First-principles data

Within LDA, HfSi₇C₈ (space group P3m1, #156) is found to have a theoretical band-gap energy of 0.87 eV.
Within GGA-PBEsol, Ag₂InAlSe₄ (space group Aem2, #39) is found to have a ΔH_f of -0.44 eV/atom.
BAlN₂ (space group P3m1, #156) was studied in MACE-MPA-0 (machine-learned potential), where its mean atomic volume equals 8.3 Å3/atom.
Within MACE-MPA-0 (machine-learned potential), face-centered cubic Ni is found to have an energy relative to bcc of -85.15 meV atom⁻¹.
Mo₂Ga (space group P6₃/mmc, #194) was studied in GGA-PBE (remark: without LO-TO splitting), where its highest-frequency Γ mode without LO–TO splitting equals 272 cm-1.
CaMgF₄ (space group Cmmm, #65) was studied in TPSS, where its theoretical band-gap energy equals 7.22 eV.
Fe₂PtNi (space group Cmmm, #65) was studied in SevenNet-0 (machine-learned potential) (remark: without LO-TO splitting), where its highest-frequency Γ mode without LO–TO splitting equals 223 cm-1.
Ti₃Nb₂N₅ (space group R3̄m, #166) (at 3 GPa) was studied in GGA-PBE, where its density of states N(E) averaged over approximately E_F ± 0.2 eV equals 0.428 states/eV per atom.
Within GGA-PBE, CdHg₅S₆ (space group Pm, #6) (-2.25% biaxial strain in the (001) plane, other dimensions held) is found to have a theoretical band-gap energy of 0.00 eV.
W₂Mo₂Se₇Te (space group Pm, #6) was studied in r2SCAN+D3(BJ), where its m_e* equals 0.71 m_e.
TiB (space group P4/mmm, #123) was studied in GGA-PBEsol, where its ρ equals 4.710 g cm⁻³, its ⟨d_NN⟩ equals 2.406 Å, its cell parameter a equals 2.545 Å, its unit-cell parameter c equals 3.195 Å and its ⟨d_NN⟩ (B site, 6-fold coordination) equals 2.406 Å. As measured, TiB (orthorhombic, Pnma) has a density of 4.56 g/cm³ (theoretical (X-ray) density).
Within GGA-PBEsol, Mg₄CuGaO₆ (space group P2/m, #10) is found to have a mean atomic volume of 9.6 Å3/atom.